Simulation summary

| crystal | system | functional | mean Bader charge on Cr atoms [e] | mean Bader charge on Hf atoms [e] | mean Bader charge on Zr atoms [e] | mean Bader charge on O atoms [e] |
|---|---|---|---|---|---|---|
| monoclinic (P21/c) Hf0.5Zr0.5O2 with Cr on 12.5% of the cation sites and compensating vacancies on 3.12% of the O sites | stress-free, one quasi-random Hf14Zr14Cr4O62 cell | r²SCAN+rVV10 | 1.86 | 2.71 | 2.68 | -1.34 |